Calculated properties

Crystal & Space group & System & Functional & Remark & Result & experimental value \\
\hline
YAgCuZn & #216 & - & PBEsol & - & density 7.684 g/cm³; mean distance to the nearest neighbour 2.838 Å; lattice constant a 6.554 Å; mean distance from the Zn site to its 8 nearest neighbours 2.838 Å & - \\
HoSb₂O₄I & #123 & - & mBEEF & - & hole mass (harmonic mean over directions) 0.823 m_e; largest spin moment on one atom 3.825 μB & - \\
Ta₂VCo₃ & #194 & - & PBEsol & - & volume 12.8 Å³ per atom & - \\
Mn4N & Pm-3m & -0.8% uniaxial strain along [111] & PBEsol & doubtful & density of states within about 0.2 eV of the Fermi level 0.957 states/eV per atom; spin polarisation near the Fermi level 59.21 %; largest spin moment on one atom 3.032 μB; energy relative to the unstrained cell 0.735 meV/atom; uniaxial stress, positive in tension -2.878 GPa & unstrained Mn4N (Pm-3m): ordered moment 3.8 μB (for Mn, 1a site) \\